| formula | case | method | remark | result |
|---|---|---|---|---|
| wurtzite AlN with Sc on 41.7% of the cation sites | (0001) film at -2% biaxial strain, one quasi-random Al28Sc20N48 cell, single domain | PBEsol | not checked against measurements | d$_{33}$,eff of a clamped film along the film normal 10.81 pm/V |
| polar o-phase ZrO$_2$ (Pca2_1) doped with Al on 6.25% of cation sites, with 1.56% of the O sites vacant for charge compensation and a further 1.56% vacant uncompensated | stress-free, one quasi-random Zr30Al2O62 cell, single domain, axis 1 the long one and 3 along the polarization as counted from fluorite | PBEsol | not checked against measurements | d33,f (clamped film, along c) -4.47 pm/V |
| Si-doped, O-deficient polar orthorhombic Pca2_1 Hf$_{0.5}$Zr$_{0.5}$O$_2$ with Si on 6.25% of cation sites and uncompensated vacancies on 1.56% of O sites | stress-free, one quasi-random Hf15Zr15Si2O63 cell, single domain, axis 1 the long one and 3 along the polarization as counted from fluorite | PBEsol | not checked against measurements | d33,f (clamped film, along c) -5.02 pm/V |
| wurtzite Al0.67Sc0.33N with La on 16.7% of the cation sites | (0001) film at +3% biaxial strain, one quasi-random Al24Sc16La8N48 cell, single domain | r²SCAN+rVV10 | this method missed its lab check | d$_{33}$,eff of a clamped film along the film normal 15.69 pm/V |
| polar Pca2₁ phase of Hf$_{0.5}$Zr$_{0.5}$O$_2$ with 6.25 cat.% Sc and compensating vacancies on 1.56% of O sites | (111) film at -3% biaxial strain, one quasi-random Hf15Zr15Sc2O63 cell, single domain, axis 1 the long one and 3 along the polarization as counted from fluorite | r²SCAN+rVV10 | not checked against measurements | d$_{33}$,eff of a clamped film along the film normal -3.63 pm/V |
| wurtzite AlN with Zr on 6.25% of the cation sites and compensating vacancies on 2.08% of the cation sites | (0001) film at +1% biaxial strain, one quasi-random Al44Zr3N48 cell, single domain | LDA | the same calculation in r2SCAN+rVV10 missed its lab check | d$_{33}$,eff of a clamped film along the film normal 8.82 pm/V |
| Ga-doped wurtzite Al$_{0.67}$Sc$_{0.33}$N with Ga on 16.7% of cation sites | (0001) film at -1% biaxial strain, one quasi-random Al24Sc16Ga8N48 cell, single domain | r²SCAN | the same calculation in r2SCAN+rVV10 missed its lab check | d$_{33}$,eff of a clamped film along the film normal 7.64 pm/V |
| Sc-doped wurtzite GaN with Sc on 58.3% of cation sites | stress-free, one quasi-random Sc28Ga20N48 cell, single domain | r²SCAN+rVV10 | this method missed its lab check | d33,f (clamped film, along c) 35.41 pm/V |
| polar Pca2₁ phase of ZrO$_2$ with 3.12 cat.% Mg and compensating vacancies on 1.56% of O sites | (111) film at +2% biaxial strain, one quasi-random Zr31MgO63 cell, single domain, axis 1 the long one and 3 along the polarization as counted from fluorite | PBEsol | not checked against measurements | d$_{33}$,eff of a clamped film along the film normal 1.51 pm/V |
| Y-doped wurtzite GaN with Y on 33.3% of cation sites | (0001) film at +3% biaxial strain, one quasi-random Ga32Y16N48 cell, single domain | LDA | the same calculation in r2SCAN+rVV10 missed its lab check | d$_{33}$,eff of a clamped film along the film normal 12.06 pm/V |
| wurtzite GaN alloyed with Zn and Zr at 8.33% and 8.33% of the cation sites, respectively | (0001) film at -2% biaxial strain, one quasi-random Ga40Zn4Zr4N48 cell, single domain | r²SCAN+rVV10 | this method missed its lab check | d$_{33}$,eff of a clamped film along the film normal 2.28 pm/V |
| polar orthorhombic (Pca21) ZrO$_2$ | (111) film at +1% biaxial strain, single domain, axis 1 the long one and 3 along the polarization as counted from fluorite | r²SCAN+rVV10 | not checked against measurements | d$_{33}$,eff of a clamped film along the film normal -1.84 pm/V |
| polar o-HfO$_2$ co-doped on the cation sublattice with La (6.25%) and Ta (6.25%) | (001) film at -2% biaxial strain, one quasi-random Hf28La2Ta2O64 cell, single domain, axis 1 the long one and 3 along the polarization as counted from fluorite | r²SCAN | not checked against measurements | d$_{33}$,eff of a clamped film along the film normal -1.96 pm/V |
| polar Pca2₁ phase of ZrO$_2$ with 6.25 cat.% Ga and compensating vacancies on 1.56% of O sites | (001) film at 0% biaxial strain, one quasi-random Zr30Ga2O63 cell, single domain, axis 1 the long one and 3 along the polarization as counted from fluorite | PBEsol | not checked against measurements | d$_{33}$,eff of a clamped film along the film normal -3.32 pm/V |
| polar o-HfO$_2$ co-doped on the cation sublattice with Al (6.25%) and Nb (6.25%) | (001) film at 0% biaxial strain, one quasi-random Hf28Al2Nb2O64 cell, single domain, axis 1 the long one and 3 along the polarization as counted from fluorite | r²SCAN+rVV10 | not checked against measurements | d$_{33}$,eff of a clamped film along the film normal -3.77 pm/V |
| Sc-doped wurtzite AlN with Sc on 25% of cation sites | (0001) film at +3% biaxial strain, one quasi-random Al36Sc12N48 cell, single domain | PBEsol | not checked against measurements | d$_{33}$,eff of a clamped film along the film normal 24.11 pm/V |
| wurtzite AlN alloyed with Zn and Si at 8.33% and 8.33% of the cation sites, respectively | (0001) film at 0% biaxial strain, one quasi-random Al40Zn4Si4N48 cell, single domain | LDA | the same calculation in r2SCAN+rVV10 missed its lab check | d$_{33}$,eff of a clamped film along the film normal 4.18 pm/V |
| Ga-doped wurtzite Al$_{0.67}$Sc$_{0.33}$N with Ga on 8.33% of cation sites | (0001) film at -3% biaxial strain, one quasi-random Al28Sc16Ga4N48 cell, single domain | PBEsol | the same calculation in r2SCAN+rVV10 missed its lab check | d$_{33}$,eff of a clamped film along the film normal 5.33 pm/V |
| Y-doped wurtzite Al$_{0.75}$Sc$_{0.25}$N with Y on 8.33% of cation sites | (0001) film at +3% biaxial strain, one quasi-random Al32Sc12Y4N48 cell, single domain | PBEsol | the same calculation in r2SCAN+rVV10 missed its lab check | d$_{33}$,eff of a clamped film along the film normal 25.61 pm/V |
| Sc-doped wurtzite GaN with Sc on 25% of cation sites | (0001) film at +2% biaxial strain, one quasi-random Ga36Sc12N48 cell, single domain | LDA | the same calculation in r2SCAN+rVV10 missed its lab check | d$_{33}$,eff of a clamped film along the film normal 9.76 pm/V |
| In-doped wurtzite GaN with In on 16.7% of cation sites | (0001) film at 0% biaxial strain, one quasi-random Ga40In8N48 cell, single domain | LDA | the same calculation in r2SCAN+rVV10 missed its lab check | d$_{33}$,eff of a clamped film along the film normal 2.45 pm/V |
| wurtzite AlN alloyed with Ca and Ti at 8.33% and 8.33% of the cation sites, respectively | (0001) film at 0% biaxial strain, one quasi-random Al40Ca4Ti4N48 cell, single domain | r²SCAN | the same calculation in r2SCAN+rVV10 missed its lab check | d$_{33}$,eff of a clamped film along the film normal 5.45 pm/V |
| polar Pca2₁ phase of Hf$_{0.5}$Zr$_{0.5}$O$_2$ with 12.5 cat.% Gd and compensating vacancies on 3.12% of O sites | (001) film at 0% biaxial strain, one quasi-random Hf14Zr14Gd4O62 cell, single domain, axis 1 the long one and 3 along the polarization as counted from fluorite | r²SCAN+rVV10 | not checked against measurements | d$_{33}$,eff of a clamped film along the film normal -2.19 pm/V |
| wurtzite AlN with Sc on 16.7% of the cation sites | (0001) film at -1% biaxial strain, one quasi-random Al40Sc8N48 cell, single domain | r²SCAN+rVV10 | not checked against measurements | d$_{33}$,eff of a clamped film along the film normal 5.48 pm/V |
| wurtzite AlN alloyed with Zn and Ti at 8.33% and 8.33% of the cation sites, respectively | (0001) film at +2% biaxial strain, one quasi-random Al40Zn4Ti4N48 cell, single domain | LDA | the same calculation in r2SCAN+rVV10 missed its lab check | d$_{33}$,eff of a clamped film along the film normal 9.72 pm/V |
| polar o-HfO$_2$ co-doped on the cation sublattice with Y (6.25%) and Nb (6.25%) | (001) film at -2% biaxial strain, one quasi-random Hf28Y2Nb2O64 cell, single domain, axis 1 the long one and 3 along the polarization as counted from fluorite | LDA | not checked against measurements | d$_{33}$,eff of a clamped film along the film normal -2.25 pm/V |
| La-doped wurtzite Al$_{0.67}$Sc$_{0.33}$N with La on 8.33% of cation sites | (0001) film at +3% biaxial strain, one quasi-random Al28Sc16La4N48 cell, single domain | r²SCAN | the same calculation in r2SCAN+rVV10 missed its lab check | d$_{33}$,eff of a clamped film along the film normal 20.19 pm/V |
| wurtzite AlN alloyed with Ca and Hf at 16.7% and 16.7% of the cation sites, respectively | (0001) film at -2% biaxial strain, one quasi-random Al32Ca8Hf8N48 cell, single domain | PBEsol | the same calculation in r2SCAN+rVV10 missed its lab check | d$_{33}$,eff of a clamped film along the film normal 5.50 pm/V |
| polar orthorhombic (Pca21) Hf$_{0.5}$Zr$_{0.5}$O$_2$ with Si on 6.25% of the cation sites | (111) film at 0% biaxial strain, one quasi-random Hf15Zr15Si2O64 cell, single domain, axis 1 the long one and 3 along the polarization as counted from fluorite | LDA | not checked against measurements | d$_{33}$,eff of a clamped film along the film normal -1.89 pm/V |
| polar Pca2₁ phase of Hf$_{0.5}$Zr$_{0.5}$O$_2$ with 3.12 cat.% Mg and compensating vacancies on 1.56% of O sites | (001) film at +2% biaxial strain, one quasi-random Zr16Hf15MgO63 cell, single domain, axis 1 the long one and 3 along the polarization as counted from fluorite | r²SCAN | not checked against measurements | d$_{33}$,eff of a clamped film along the film normal -5.52 pm/V |
| polar orthorhombic (Pca21) Hf$_{0.5}$Zr$_{0.5}$O$_2$ with Ce on 6.25% of the cation sites | (111) film at -1% biaxial strain, one quasi-random Hf15Zr15Ce2O64 cell, single domain, axis 1 the long one and 3 along the polarization as counted from fluorite | LDA | not checked against measurements | d$_{33}$,eff of a clamped film along the film normal -2.64 pm/V |
| polar orthorhombic (Pca21) ZrO2 with Ba on 6.25% of the cation sites and compensating vacancies on 3.12% of the O sites | (001) film at -2% biaxial strain, one quasi-random Zr30Ba2O62 cell, single domain, axis 1 the long one and 3 along the polarization as counted from fluorite | LDA | not checked against measurements; functionals disagree widely | d$_{33}$,eff of a clamped film along the film normal -4.37 pm/V |